Simulation summary

V2Cl3Br3, sheet
functional: DFT (r2SCAN)
thickness t measured between outermost atomic centres: 2.813 Å

HfSSe, Bi incorporated on the Hf sublattice in a sheet, 8.33% Bi doping
functional: DFT (PBE)
thickness t measured between outermost atomic centres: 3.129 Å
⟨d_NN⟩ (dopant site, 6-fold coordination): 2.845 Å
change in the in-plane area per atom: 1.238 %

molybdenum disulphide, P incorporated on the S sublattice in a sheet, 7.14% P doping
functional: DFT (PBEsol)
thickness t measured between outermost atomic centres: 3.114 Å
⟨d_NN⟩ (dopant site, 3-fold coordination): 2.400 Å
change in the in-plane area per atom: 0.858 %

brucite MgH2O2, ultrathin sheet, number of layers: 3
functional: r2SCAN+D3(BJ)
thickness t measured between outermost atomic centres: 13.20 Å
mean interlayer d-spacing: 4.604 Å